Calculated properties

formula, symmetry, case, functional, remark, Q at fixed vacancy concentration [eV]
ZrN (zirconium mononitride), Fm-3m, "vacancy-mediated iron diffusion, N-site substitutional–vacancy pair, vacancy also on the N site", PBEsol on r²SCAN geometries, the same calculation in r2SCAN missed its lab check, 2.69
RuSi (ruthenium monosilicide), Pm-3m, "vacancy-mediated cadmium diffusion, Si-site substitutional–vacancy pair, vacancy also on the Si site", optB86b-vdW on r²SCAN geometries, the same calculation in r2SCAN missed its lab check; may not be converged with the cell's size, 2.10
IrAl, Pm-3m, "Cd migration by the vacancy mechanism, on Al's site, paired with a vacancy of Al", PBEsol on r²SCAN geometries, the same calculation in r2SCAN missed its lab check, 2.41
Ti2AlC, P63/mmc, "vacancy-mediated bismuth diffusion, Al-site substitutional–vacancy pair, vacancy also on the Al site", r²SCAN, this method missed its lab check, 0.59
Ni2Si (dinickel silicide), Pnma, "vacancy-mediated magnesium diffusion, substitutional on the Ni site, paired with a Ni vacancy, b < a < c setting", RPBE on r²SCAN geometries, the same calculation in r2SCAN missed its lab check, 1.15
Ti2CN, I41/amd, "vacancy-mediated vanadium diffusion, ordered alloy, substitutional on the Ti site, paired with a Ti vacancy", r²SCAN, this method missed its lab check, 4.09